[r²SCAN] CaLaO2(O2) (#8): enthalpy of formation = -2.54 eV/atom